| compound | space group | case | functional | remark | result |
|---|---|---|---|---|---|
| orthorhombic Ca2SnO4 | Pbam, #55 | Bi_{Sn}, site fraction 1/4 | PBE | - | a-axis lattice constant 5.820 Å; cell length b 9.899 Å; cell parameter along the c axis 3.342 Å; average distance from the impurity site to the 6 nearest atoms 2.272 Å; volume change per atom 2.409 % |
| ordered FeS0.5Te0.25Se0.25 | - | 2D form | PBEsol | doubtful | a-axis lattice constant 3.632 Å; mean nearest-neighbour distance 2.200 Å; distance between the outermost atomic planes 2.776 Å; average distance from Se to its 4 nearest neighbors 2.290 Å; average distance from Te to its 4 nearest neighbors 2.457 Å |
| orthorhombic TiSi2O6 | C222, #21 | - | PBE | - | a-axis lattice constant 5.179 Å; cell length b 9.493 Å; cell parameter along the c axis 5.855 Å |
| trigonal ordered Zn0.5Hg0.5S0.5Se0.5 | P3m1, #156 | - | PBE | - | a-axis lattice constant 4.136 Å; cell parameter along the c axis 6.801 Å; theoretical density 6.214 g cm⁻³; mean nearest-neighbour distance 2.449 Å; minimum interatomic distance 2.348 Å |
| orthorhombic CrNb2CN2 | Immm, #71 | - | PBEsol | - | a-axis lattice constant 3.064 Å; cell length b 4.282 Å; cell parameter along the c axis 9.195 Å; theoretical density 7.649 g cm⁻³; mean nearest-neighbour distance 2.115 Å; minimum interatomic distance 2.101 Å |
| Ga2SeS | P3m1 | - | PBE+D3(BJ) | - | a-axis lattice constant 3.696 Å; cell parameter along the c axis 31.31 Å |
| tetragonal MgAg3 | I4/mmm, #139 | Cu_{Mg}, site fraction 1/8 | PBEsol | - | a-axis lattice constant 4.050 Å; cell parameter along the c axis 8.163 Å; average distance from the impurity site to the 12 nearest atoms 2.831 Å; volume change per atom -1.204 % |
| InAlAsBi | P3m1 | Be substituting for Al, 1 in 9 | PBE | - | a-axis lattice constant 4.416 Å; cell parameter along the c axis 7.310 Å; average distance from the impurity site to the 4 nearest atoms 2.487 Å; volume change per atom -1.648 % |